With DFT-r2SCAN, we obtain for Nb diffusion along the bcc Mo Σ3[1$\bar{1}$0](111) STGB (remark: this method missed its lab check) a migration energy of the Nb–vacancy pair on Mo sites along [1$\bar{1}$0] of 1.49 eV, a migration energy of the Nb–vacancy pair on Mo sites along [11$\bar{2}$] of 1.49 eV, a barrier to niobium migration by an interstitial or interstitialcy mechanism along [1$\bar{1}$0] of 2.04 eV and a barrier to niobium migration by an interstitial or interstitialcy mechanism along [11$\bar{2}$] of 2.04 eV.